DFT results

Ga1 Pd2 Sn1 Sr1 (space group P4/nmm) by DFT (r2SCAN) → electron occupation of the 4d subshell per palladium atom 9.4, Pd 4d-band center vs. E_F (occupied states) -3.31 eV, electron occupation of the 4s subshell per gallium atom 1.3, Ga 4s-band center vs. E_F (occupied states) -6.37 eV, electron occupation of the 4p subshell per gallium atom 2.2, Ga 4p-band center vs. E_F (occupied states) -2.69 eV
As6 Mn1 Ru1 (space group C2/m) by DFT (r2SCAN) → electron occupation of the 3d subshell per manganese atom 5.5, Mn 3d-band center vs. E_F (occupied states) -3.45 eV, electron occupation of the 4d subshell per ruthenium atom 7.4, Ru 4d-band center vs. E_F (occupied states) -2.47 eV, electron occupation of the 4s subshell per arsenic atom 1.7, As 4s-band center vs. E_F (occupied states) -11.18 eV
Ba6 Gd2 O18 W3 (space group R-3m) by DFT (r2SCAN) → electron occupation of the 5d subshell per tungsten atom 3.1, barycentre of the filled part of the W 5d band referenced to the valence band edge E_v -4.06 eV, electron occupation of the 2p subshell per oxygen atom 5.0, barycentre of the filled part of the O 2p band referenced to the valence band edge E_v -2.06 eV
Ga1 Pr1 Zn1 (space group P63/mmc) by DFT (r2SCAN) → electron occupation of the 4p subshell per gallium atom 2.8, Ga 4p-band center vs. E_F (occupied states) -1.71 eV
Ga2 Pd1 Y8 (space group C2/m) by DFT (r2SCAN) → electron occupation of the 4d subshell per yttrium atom 2.0, Y 4d-band center vs. E_F (occupied states) -1.32 eV, electron occupation of the 4d subshell per palladium atom 9.2, Pd 4d-band center vs. E_F (occupied states) -3.62 eV, electron occupation of the 4s subshell per gallium atom 1.2, Ga 4s-band center vs. E_F (occupied states) -6.31 eV
Nb4AlC2S (space group P-6m2) by DFT (r2SCAN) → electron occupation of the 4d subshell per niobium atom 4.1, Nb 4d-band center vs. E_F (occupied states) -3.67 eV, electron occupation of the 3p subshell per aluminum atom 2.1, Al 3p-band center vs. E_F (occupied states) -2.95 eV, electron occupation of the 2p subshell per carbon atom 3.2, C 2p-band center vs. E_F (occupied states) -4.91 eV
Al3 Ba3 Ga2 (space group Cmcm) by DFT (r2SCAN) → electron occupation of the 5p subshell per barium atom 5.9, Ba 5p-band center vs. E_F (occupied states) -13.97 eV, electron occupation of the 4s subshell per gallium atom 1.2, Ga 4s-band center vs. E_F (occupied states) -6.38 eV, electron occupation of the 4p subshell per gallium atom 2.8, Ga 4p-band center vs. E_F (occupied states) -2.35 eV
Co1 O14 S2 Te2 Y2 (space group P-1) by r2SCAN+U → electron occupation of the 5p subshell per tellurium atom 1.9, barycentre of the filled part of the Te 5p band referenced to the valence band edge E_v -4.49 eV, electron occupation of the 3p subshell per sulfur atom 1.2, barycentre of the filled part of the S 3p band referenced to the valence band edge E_v -7.00 eV, electron occupation of the 2p subshell per oxygen atom 4.9, barycentre of the filled part of the O 2p band referenced to the valence band edge E_v -3.36 eV